First-principles data

GaAgClBr3 (P1) | PBEsol | bulk modulus B: 7 GPa